Q: What does r2SCAN+rVV10 give for the band of the O-H stretch of hydrogen-bonded OH bonded to two Al (the higher in wavenumber of 2 such; one mode per cell) at the reacting site before the step O-SiMe3* + Al2Me6 → O-Al2Me5* + SiMe4 (earlier: SiMe3(NMe2) binds at O-H and loses NMe2 as HNMe2) on hydroxylated α-Al2O3(0001), with 15.3 bridging OH per nm² (1.4 nm² cell) (remark: such values missed their lab check in r2SCAN+rVV10; rough for a hydrogen-bonded group)?
A: The anharmonic frequency (Morse estimate) is 3666 1/cm.

Q: What does harmonic transition-state theory on optB88-vdW//rev-vdW-DF2 give for the loss of one H atom from adsorbed CH3CCC to the Co/Si-terminated CoSi2(110) surface, leaving CH2CCC* and H* (remark: the same calculation in rev-vdW-DF2 missed its lab check on barriers)?
A: The decadic logarithm of the forward rate coefficient in s⁻¹ at 200 °C is 6.0, the decadic logarithm of the forward rate coefficient in s⁻¹ at 300 °C is 7.2, the decadic logarithm of the forward rate coefficient in s⁻¹ at 400 °C is 8.0 and the log10(k_rev/s⁻¹) at 300 °C, per site at unit coverages is 10.2.

Q: What does r2SCAN+rVV10 give for the band of the Si-O stretch of OH bonded to Hf and Si (one mode per cell) at the reacting site before the step O-HfBr3* + H2O → O-HfBr2(OH)* + HBr (earlier: HfBr4 binds at O-H and loses Br as HBr) on α-cristobalite SiO2(101) with 4.9 single silanols per nm² (1.6 nm² cell)?
A: The d_avg of the bonds involved in the stretching mode is 1.677 angstrom and the longitudinal interatomic force constant (Cartesian IFC) of the bond is 18.4 eV/Å².

Task: estimate the DFT-r2SCAN result for Cr at the Σ3 (111)[1-10] symmetric tilt grain boundary in fcc Cu (substituting for Cu 2.1 Å from the boundary plane, one solute atom per 0.66 nm²) (remark: this method missed its lab check).
Answer: impurity segregation energy with respect to the substitutional position in bulk Cu (negative = attractive) 0.03 eV

Task: estimate the r2SCAN on r2SCAN+rVV10 geometries result for heavily Cl-doped γ-InSe (R3m), [Cl] = 3.4×10²⁰ cm⁻³ (2% of Se sites) (bulk layered crystal, periodic array of neutral dopants, site bound to 3 In within the top half of its layer (z axis), at the pristine r2SCAN+rVV10 lattice, spin-orbit coupling not included) (remark: not checked against measurements).
Answer: electron–dopant scattering potential (rms matrix element × cell volume) for states 0.76 Å⁻¹ apart and 0.73 eV from the band edge 100 eV Å³

Q: What does r2SCAN+rVV10 give for Er on Mo's site in 2H-MoSe2 (P63/mmc) (remark: the spin is unsure)?
A: The number of unpaired non-4f electrons (q = -2) is 1 and the number of unpaired non-4f electrons (q = -3) is 0.0.

Q: What does PBEsol on r2SCAN+rVV10 geometries give for c-CeO2(111) (fluorite, Fm-3m, free-standing slab, 5 cation layers) (5 HF adsorbed on each surface per 51 Å² cell) (remark: not checked against measurements; some molecules are loosely bound and turn easily; sensitive to the arrangement of H)?
A: The absolute vacuum-level difference between the two surfaces is 0.00 eV.

Q: What does r2SCAN + T-matrix and Boltzmann transport give for C-site K (K_C) in 4H-carborundum (P63mc) (4H phase, 1×10²⁰ defects/cm³ on C h sites, +1 charge state, spin moment 2 μB each, excluding scattering by free carriers, isotropic average) (remark: this method missed its lab check on dopants that give free carriers; the defect's scattering is probably a little low; leaves out scattering by the defect's spin or reorientation)?
A: The LTC at room temperature with the defect modelled solely by changes in interatomic force constants is 192 W/(m·K).

Q: What does rev-vdW-DF2 give for the band of the antisymmetric Hf-O stretch of O bonded to three Hf (the 2nd highest in wavenumber of 3 such; one mode per cell) at the reacting site after the step O-H* + O-HfCl3* → (O)2HfCl2* + HCl (earlier: HfCl4 binds at O-H and loses Cl as HCl; one surface proton had also moved) on hydroxylated (001)-oriented monoclinic HfO2 surface with 7.6 × 10¹⁴ bridging OH/cm² (cell area 1.1 nm²) (remark: the product may have lower forms)?
A: The d_avg of the bonds involved in the stretching mode is 2.051 angstrom.

Q: What does HSE06 on r2SCAN geometries give for an O atom (neighbours Ga at 1.84 Å (which has 4 O), Ga at 1.89 Å (4 O), Ga at 1.94 Å (4 O); 2.73 Å from the defect) at an O vacancy (charge +1; the missing O was bonded to 2 Ga and 1 Zn; nearest metals Ga at 1.7 Å, Zn at 1.7 Å, Ga at 2.9 Å, Ga at 3.1 Å and Ga at 3.3 Å) in amorphous multicomponent oxide with In, Ga and Zn cations in a mole ratio of 1:4:1 (remark: not checked against measurements; a learned potential made the glass; this form is never the stable one in HSE06)?
A: The isotropic component of the ¹⁷O hyperfine tensor is -67.0 MHz, the ¹⁷O hyperfine principal value (smallest in magnitude) is -58.7 MHz, the oxygen-17 principal hyperfine parameter A of intermediate magnitude is -59.0 MHz and the largest-magnitude ¹⁷O A-tensor principal component is -83.4 MHz.

Task: estimate the PBEsol on HSE06 geometries result for the Li–Ga complex (Li_Mg–Ga_Mg) in magnesium monoxide (charge -1, spin 1/2, about C2v symmetry, nucleus: Mg with 6 O at 2.05 to 2.11 Å, 4.23 Å from the atom with the most spin, mean of 2 alike) (remark: this charge is never the stable one).
Answer: e²qQ/h for ²⁵Mg -1.56 MHz and atomic spin population (Voronoi partitioning) 0.010 electrons

Q: What does DD-r2SCAN give for Al on Ge's site next to N on Ge's site in diamond-cubic Ge (Fd-3m) (in its lowest form at each charge)?
A: The trace of the relaxation volume tensor for q = -2, EF at the VBM is -17.7 Å^3, the charge-state -2 relaxation volume, Fermi level pinned to the conduction band edge is -33.2 Å^3, the min. slope of formation energy vs. (001) biaxial tensile strain across orientational variants of the defect, q = -2, EF = VBM is 87 meV/%, the (dE_f/dε_∥)_max over orientations, (001) biaxial strain, tension positive, q = -2, EF = E_VBM is 146 meV/%, the strain sensitivity of the defect formation energy under [110] uniaxial tensile stress, signed minimum over orientations (q = -2, Fermi level at VBM) is -29 meV/% and the formation energy change per unit tensile strain under [110] uniaxial stress, highest value over orientations, q = -2, EF at the valence band maximum is 121 meV/%.

Q: What does LAK with a full core hole on r2SCAN geometries give for an O atom (neighbours Zn at 1.85 Å (which has 3 O), Zn at 2.02 Å (4 O), Zn at 2.02 Å (4 O), In at 2.14 Å (5 O)) in amorphous multicomponent oxide with In, Ga and Zn cations in a mole ratio of 1:1:2 (no defects, quench no. 7, restructured to lower energy, spectral broadening 1 eV, energy calibration based on the experimental peak position of ZnO) (remark: such values missed their lab check; a learned potential made the glass)?
A: The oxygen K-edge photoabsorption onset (defined by σ reaching 0.25 Mb) is 532.11 eV, the absorption-weighted mean photon energy ⟨E⟩ at the O K edge from 528 to 548 eV is 538.65 eV, the location of the 1st of 2 maxima in the O K-edge absorption cross-section is 534.2 eV and the position of the 2nd of 2 oxygen K-edge absorption peaks is 536.3 eV.

Q: What does DFT-r2SCAN give for ruthenium interstitial in amorphous WO3 (q = +3, average of the lowest-energy sites of the cells) (remark: this method missed its lab check; a learned potential made the glass)?
A: The first-neighbour distance of the Ru atom is 1.85 angstrom.

Task: estimate the r2SCAN+rVV10 result for monolayer GaInTe3 in the α-In2Se3 structure with atomic sequence Te–Ga–Te–In–Te from bottom to top (ref. polar phase with the 4-coordinated metal on the bottom, AbCaB stacking with both metals 6-coordinated and the central anion centred, polar-phase lattice constant) (remark: not checked against measurements; the gap closes away from the polar form, so it's sensitive to the k-mesh).
Answer: relative energy (polar phase set to zero) 512.68 meV per 5-atom cell

Task: estimate the DFT-r2SCAN result for an O atom (bonded to 1 In and 2 Zn; to 2 In and 2 Zn without the defect; 3.22 Å from the defect) at interstitial H (charge -1; as a hydroxyl; nearest metals Zn at 2.4 Å, Zn at 2.5 Å, In at 2.7 Å, In at 2.8 Å and In at 3.0 Å) in a-InZnO (In:Zn = 2:1) (remark: not checked against measurements; a learned potential made the glass; metals trap two of the electrons, and in HSE06 such forms are almost never as stable as charge +1; includes a lasting rearrangement of the glass; without the cell's charged background, about 0.2 eV higher per unit of positive charge; with the core hole its sign may differ).
Answer: initial-state chemical shift of the O 1s binding energy from its mean in the defect-free film -0.31 eV and initial-state contribution to the O 1s binding energy shift, referenced to the same atom with no defect present -0.07 eV

Task: estimate the DFT-PBEsol result for the band of the Ge-H stretch of GeH bonded to Ge and two Si (one mode per cell) at the reacting site before the step Br* + H* → HBr(g) (at two bonded surface atoms (Ge-Br and Ge-H)) on (110)-oriented silicon with hydrogen surface termination outside the reaction site (cell area 1.3 nm²) (remark: not checked against measurements; rough, from few k-points).
Answer: per-cell infrared absorption intensity summed over x and y in the surface plane 130 km/mol

Q: What does r2SCAN + T-matrix and Boltzmann transport give for Ga-site Fe (Fe_Ga) in gallium(III) antimonide (charge state -1, 4 unpaired electrons, free-carrier scattering neglected, defect concentration 1 × 10²⁰ cm⁻³) (remark: this method missed its lab check on dopants that give free carriers; leaves out scattering by the defect's spin or reorientation)?
A: The lattice thermal conductivity κL at room temperature in the mass-only approximation for defect scattering is 35.8 W/(m·K).

Task: estimate the optB88-vdW//rev-vdW-DF2 result for the elementary step (CH3)2NNH2* → CH3N(CH2)NH2* + H* on PF3-covered Ir(111) with 2.9 preadsorbed PF3 per nm² (surface cell area 1.03 nm²) (remark: the same calculation in rev-vdW-DF2 missed its lab check on clean surfaces' barriers; any barrier to entering the layer is left out).
Answer: apparent activation barrier, referenced to the gas-phase reactant -1.00 eV

Task: estimate the LAK on r2SCAN geometries result for an O atom (bonded to 1 In and 3 Zn; 3.73 Å from the defect) at interstitial H (charge -1; as a hydroxyl; nearest metals Zn at 2.3 Å, Zn at 2.7 Å, Zn at 2.7 Å, Ga at 2.8 Å and In at 2.8 Å) in amorphous multicomponent oxide with In, Ga and Zn cations in a mole ratio of 1:1:4 (remark: such values missed their lab check; a learned potential made the glass; metals trap two of the electrons, and in HSE06 such forms are almost never as stable as charge +1; includes a lasting rearrangement of the glass).
Answer: ¹⁷O quadrupole coupling constant (C_Q) -2.80 MHz

Q: What does ωB97X-D3(BJ) give for the product complex of the gas-phase ligand exchange Cu(iPr-amd) + SiCl4 → CuCl + SiCl3N(C(CH3)(NCH(CH3)2))(CH(CH3)2) (singlet; iPr-amd: N,N'-diisopropylacetamidinate)?
A: The r_Cu–N (bond cleaved in the reaction) is 1.93 angstrom, the Cu-N Mayer bond order (bond broken by the reaction) is 0.54, the r_Si–Cl (bond cleaved in the reaction) is 4.75 angstrom, the Si-Cl Mayer bond order (bond broken by the reaction) is 0.00, the copper–chlorine distance for the bond that the reaction forms is 2.10 angstrom and the Cu–Cl Mayer BO (bond made in the reaction) is 0.92.

Q: What does ωB97M-V//r2SCAN+rVV10 give for the reaction Ni* + 2 F* + SiH4(g) → Ni vacancy + NiHF(g) + SiH3F(g) at a top Ni atom (originally bonded to 5 F) on NiF2(110) facet (1.20 nm² surface cell) (remark: r2SCAN+rVV10 missed its lab check on which materials etch; a structure isn't fully relaxed)?
A: The overall reaction energy, normalised to the number of atoms removed is 5.36 eV.

Q: What does DFT-HSE06 give for the O–Mn complex (O_N–Mn_Ga) in gallium mononitride (charge +1, spin 2, about Cs symmetry, nucleus: Ga with 4 N at 1.94 to 1.97 Å, 3.18 Å from the atom with the most spin, mean of 2 alike)?
A: The CQ(⁶⁹Ga) is 8.12 MHz, the EFG asymmetry (Vxx − Vyy)/Vzz is 0.67, the atomic spin population (Voronoi partitioning) is 0.009 electrons, the s-projected spin magnetization within the atom's PAW sphere is 0.004 electrons and the p contribution to the site's PAW-sphere spin magnetisation is 0.007 electrons.

Q: What does DFT-HSE06 give for interstitial Ag (Ag_i) in B-diniobium pentoxide (C2/c) (remark: a lower state may be missing; a charge may not be stable; this method missed its lab check on levels)?
A: The 0–0 transition energy for electron capture starting from charge state +2 is 2.85 eV, the reorganization energy for electron capture by the q = +2 defect is 1.31 eV, the average vibrational quantum for electron capture by a centre of charge +2 is 58 meV, the classical electron capture barrier for charge state +2 is 0.46 eV, the emission maximum assuming radiative electron capture by a center of charge +2 is 1.54 eV and the PL band width W(300 K) for electron capture by the +2 state is 0.72 eV.